DFT results

rhombohedral thallium yttrium sulfide (TlYS₂) (space group R3m)
functional: HSE
atomic volume: 26.4 Å³ per atom